## Ba2NdSbO6 [No. 148]
r2SCAN shifted to the HSE06 gap results
long-wavelength index of refraction: 1.94
ε_inf: 3.77
refractive index n (λ = 589 nm): 1.97
birefringence Δn at long wavelengths: 0.014
birefringence at 589 nm: 0.014
Abbe value: 43

## K3Mg2CoF9 [No. 164]
r2SCAN+U shifted to the HSE06 gap results
long-wavelength index of refraction: 1.44
ε_inf: 2.07
refractive index n (λ = 589 nm): 1.45
birefringence Δn at long wavelengths: 0.001
birefringence at 589 nm: 0.001
Abbe value: 110

## BiOF [Pnma]
r2SCAN+rVV10 shifted to the HSE06 gap results
long-wavelength index of refraction: 2.16
ε_inf: 4.67
refractive index n (λ = 589 nm): 2.22
birefringence Δn at long wavelengths: 0.099
birefringence at 589 nm: 0.104
Abbe value: 27
measured: BiOF (zavaritskite, P4/nmm): refractive index 2.213 (at 589 nm)

## Pb3Te2I2 [C2/m]
r2SCAN+rVV10 shifted to the HSE06 gap results
long-wavelength index of refraction: 3.34
ε_inf: 11.1
refractive index n (λ = 589 nm): 4.65
birefringence Δn at long wavelengths: 0.490
birefringence at 589 nm: 1.946
direct-transition absorption onset at α = 1 × 10⁴ cm⁻¹: 1.80 eV

## Na2MnPd2O6 [C2/m]
r2SCAN+U shifted to the HSE06 gap results
long-wavelength index of refraction: 2.90
ε_inf: 8.39
refractive index n (λ = 589 nm): 2.30
birefringence Δn at long wavelengths: 0.827
birefringence at 589 nm: 1.288
direct-transition absorption onset at α = 1 × 10⁴ cm⁻¹: 1.13 eV

## cubic (NH4)2TeBr6
r2SCAN+rVV10 shifted to the HSE06 gap results
long-wavelength index of refraction: 2.23
ε_inf: 4.97
refractive index n (λ = 589 nm): 2.47
direct-transition absorption onset at α = 1 × 10⁴ cm⁻¹: 2.69 eV
calculated energy difference ΔE (absorption onset minus band gap): 0.36 eV
direct-transition absorption onset at α = 10 × 10⁴ cm⁻¹: 2.83 eV

## RhTeI [No. 12]
r2SCAN+rVV10 shifted to the HSE06 gap results
long-wavelength index of refraction: 3.56
ε_inf: 12.7
refractive index n (λ = 589 nm): 4.62
birefringence Δn at long wavelengths: 0.524
birefringence at 589 nm: 1.597
direct-transition absorption onset at α = 1 × 10⁴ cm⁻¹: 1.40 eV

## Tl2BeGeTe4 [No. 121]
r2SCAN+rVV10 shifted to the HSE06 gap results
long-wavelength index of refraction: 3.49
ε_inf: 12.2
refractive index n (λ = 589 nm): 4.20
birefringence Δn at long wavelengths: 0.209
birefringence at 589 nm: 1.083
direct-transition absorption onset at α = 1 × 10⁴ cm⁻¹: 1.23 eV

## Ba3SrPtBi2 [No. 71]
r2SCAN shifted to the HSE06 gap + spin-orbit coupling results
long-wavelength index of refraction: 3.76
ε_inf: 14.2
refractive index n (λ = 589 nm): 3.14
birefringence Δn at long wavelengths: 0.438
birefringence at 589 nm: 0.559
direct-transition absorption onset at α = 1 × 10⁴ cm⁻¹: 0.75 eV

## Na3Bi2ScTe6 [No. 12]
r2SCAN shifted to the HSE06 gap + spin-orbit coupling results
long-wavelength index of refraction: 3.46
ε_inf: 12.0
refractive index n (λ = 589 nm): 3.96
birefringence Δn at long wavelengths: 0.588
birefringence at 589 nm: 0.718
direct-transition absorption onset at α = 1 × 10⁴ cm⁻¹: 1.73 eV

## C18H24N6NiS4 [No. 5]
r2SCAN+rVV10 shifted to the HSE06 gap results
long-wavelength index of refraction: 1.91
ε_inf: 3.64
refractive index n (λ = 589 nm): 2.01
birefringence Δn at long wavelengths: 0.354
birefringence at 589 nm: 0.469
Abbe value: 9.8

## Cs2BaCeF8 [No. 119]
r2SCAN shifted to the HSE06 gap results
long-wavelength index of refraction: 1.57
ε_inf: 2.45
refractive index n (λ = 589 nm): 1.59
birefringence Δn at long wavelengths: 0.001
birefringence at 589 nm: 0.001
Abbe value: 36

## C30H24Cl2CuN4O2 [P-1]
r2SCAN+rVV10 shifted to the HSE06 gap results
long-wavelength index of refraction: 1.83
ε_inf: 3.34
refractive index n (λ = 589 nm): 1.90
birefringence Δn at long wavelengths: 0.244
birefringence at 589 nm: 0.296
direct-transition absorption onset at α = 1 × 10⁴ cm⁻¹: 3.07 eV

## Mg3FeCl8 [No. 12]
r2SCAN+U+rVV10 shifted to the HSE06 gap results
long-wavelength index of refraction: 1.75
ε_inf: 3.06
refractive index n (λ = 589 nm): 1.77
birefringence Δn at long wavelengths: 0.038
birefringence at 589 nm: 0.041
Abbe value: 46

## FeInF6 [No. 163]
r2SCAN+U shifted to the HSE06 gap results
long-wavelength index of refraction: 1.53
ε_inf: 2.35
refractive index n (λ = 589 nm): 1.55
birefringence Δn at long wavelengths: 0.016
birefringence at 589 nm: 0.017
Abbe value: 48

## lutetium oxyselenide (Lu2O2Se) [No. 194]
r2SCAN shifted to the HSE06 gap results
long-wavelength index of refraction: 2.29
ε_inf: 5.25
refractive index n (λ = 589 nm): 2.36
birefringence Δn at long wavelengths: 0.036
birefringence at 589 nm: 0.036
Abbe value: 25

## Cu2MnSnTe2S2 [No. 5]
r2SCAN shifted to the HSE06 gap results
long-wavelength index of refraction: 3.16
ε_inf: 10.0
refractive index n (λ = 589 nm): 3.22
birefringence Δn at long wavelengths: 0.256
birefringence at 589 nm: 0.610
direct-transition absorption onset at α = 1 × 10⁴ cm⁻¹: 1.00 eV

## RbNa2BeF6 [No. 15]
r2SCAN shifted to the HSE06 gap results
long-wavelength index of refraction: 1.32
ε_inf: 1.73
refractive index n (λ = 589 nm): 1.33
birefringence Δn at long wavelengths: 0.129
birefringence at 589 nm: 0.154
Abbe value: 29

## Y7O6F9 [C2]
r2SCAN shifted to the HSE06 gap results
long-wavelength index of refraction: 1.73
ε_inf: 3.00
refractive index n (λ = 589 nm): 1.75
birefringence Δn at long wavelengths: 0.039
birefringence at 589 nm: 0.042
Abbe value: 61

## Rb2Mn(SO4)F3 [No. 14]
r2SCAN+U shifted to the HSE06 gap results
long-wavelength index of refraction: 1.54
ε_inf: 2.38
refractive index n (λ = 589 nm): 1.56
birefringence Δn at long wavelengths: 0.057
birefringence at 589 nm: 0.068
Abbe value: 46

## CsIn(HPO4)2 [No. 14]
r2SCAN shifted to the HSE06 gap results
long-wavelength index of refraction: 1.62
ε_inf: 2.61
refractive index n (λ = 589 nm): 1.63
birefringence Δn at long wavelengths: 0.020
birefringence at 589 nm: 0.020
Abbe value: 74

## C11H11ClN2O3 [P-1]
r2SCAN+rVV10 shifted to the HSE06 gap results
long-wavelength index of refraction: 1.76
ε_inf: 3.11
refractive index n (λ = 589 nm): 1.81
birefringence Δn at long wavelengths: 0.386
birefringence at 589 nm: 0.438
Abbe value: 21

## CsHgVBr6 [No. 5]
r2SCAN+U+rVV10 shifted to the HSE06 gap results
long-wavelength index of refraction: 1.88
ε_inf: 3.54
refractive index n (λ = 589 nm): 1.96
birefringence Δn at long wavelengths: 0.087
birefringence at 589 nm: 0.123
direct-transition absorption onset at α = 1 × 10⁴ cm⁻¹: 2.61 eV

## RbZnAuSe2 [No. 67]
r2SCAN+rVV10 shifted to the HSE06 gap results
long-wavelength index of refraction: 2.40
ε_inf: 5.76
refractive index n (λ = 589 nm): 2.58
birefringence Δn at long wavelengths: 0.168
birefringence at 589 nm: 0.273
direct-transition absorption onset at α = 1 × 10⁴ cm⁻¹: 2.80 eV

## Cs4PbCl6 [No. 167]
r2SCAN shifted to the HSE06 gap + spin-orbit coupling results
long-wavelength index of refraction: 1.73
ε_inf: 2.99
refractive index n (λ = 589 nm): 1.77
birefringence Δn at long wavelengths: 0.010
birefringence at 589 nm: 0.011
Abbe value: 26

## BaLa2IrO6(O2) [No. 10]
r2SCAN shifted to the HSE06 gap results
long-wavelength index of refraction: 2.47
ε_inf: 6.09
refractive index n (λ = 589 nm): 3.41
birefringence Δn at long wavelengths: 0.108
birefringence at 589 nm: 0.727
direct-transition absorption onset at α = 1 × 10⁴ cm⁻¹: 2.06 eV

## Pa3PuN7 [Cmcm]
r2SCAN shifted to the HSE06 gap results
long-wavelength index of refraction: 3.15
ε_inf: 9.90
refractive index n (λ = 589 nm): 3.76
birefringence Δn at long wavelengths: 0.091
birefringence at 589 nm: 0.390
direct-transition absorption onset at α = 1 × 10⁴ cm⁻¹: 2.05 eV

## C24H24N2O2 [No. 2]
r2SCAN+rVV10 shifted to the HSE06 gap results
long-wavelength index of refraction: 1.78
ε_inf: 3.15
refractive index n (λ = 589 nm): 1.82
birefringence Δn at long wavelengths: 0.327
birefringence at 589 nm: 0.371
Abbe value: 22

## LuAgTe2 [No. 164]
r2SCAN+rVV10 shifted to the HSE06 gap results
long-wavelength index of refraction: 3.22
ε_inf: 10.4
refractive index n (λ = 589 nm): 4.25
birefringence Δn at long wavelengths: 0.045
birefringence at 589 nm: 0.083
direct-transition absorption onset at α = 1 × 10⁴ cm⁻¹: 2.00 eV

## Li6ZnI8 [No. 225]
r2SCAN shifted to the HSE06 gap + spin-orbit coupling results
long-wavelength index of refraction: 2.06
ε_inf: 4.25
refractive index n (λ = 589 nm): 2.13
Abbe value: 19
direct-transition absorption onset at α = 1 × 10⁴ cm⁻¹: 2.95 eV
calculated energy difference ΔE (absorption onset minus band gap): 0.15 eV

## ordered LiIn0.5Al0.5Te2 [No. 82]
r2SCAN+rVV10 shifted to the HSE06 gap results
long-wavelength index of refraction: 2.49
ε_inf: 6.20
refractive index n (λ = 589 nm): 2.73
birefringence Δn at long wavelengths: 0.014
birefringence at 589 nm: 0.034
direct-transition absorption onset at α = 1 × 10⁴ cm⁻¹: 2.81 eV

## Fe3Pu(BO3)4 [No. 5]
r2SCAN+U shifted to the HSE06 gap results
long-wavelength index of refraction: 1.96
ε_inf: 3.85
refractive index n (λ = 589 nm): 2.08
birefringence Δn at long wavelengths: 0.103
birefringence at 589 nm: 0.178
direct-transition absorption onset at α = 1 × 10⁴ cm⁻¹: 2.24 eV